Simulation summary

[r2SCAN] Ti10NbW2MoN14 (P1): formation energy per atom = -1.50 eV per atom
[r2SCAN+rVV10] Cu3Sn2O5 (C2/m): cell volume per atom = 11.8 Å³ per atom
[r2SCAN] NbO(PO4) (P-1): formation energy per atom = -2.66 eV per atom
[r2SCAN] Lu2Co3Ru (P63/mmc), no spin: rigidity modulus = 62.5 GPa, Young modulus = 167 GPa
[r2SCAN+U] CaPbCu2F8 (P4/mcc): cell volume per atom = 13.6 Å³ per atom
[r2SCAN] FeCoB (Fmmm): formation energy per atom = -0.21 eV per atom
[r2SCAN] CuCo2Se3 (P-3m1): mass density = 6.50 g cm⁻³, signed distance to the hull of all other phases (positive above) = 79 meV per atom, E_coh per atom = 3.73 eV per atom, density of states at the Fermi energy = 0.41 per eV per atom
[r2SCAN] In2GeS5 (C2/m): formation energy per atom = -0.61 eV per atom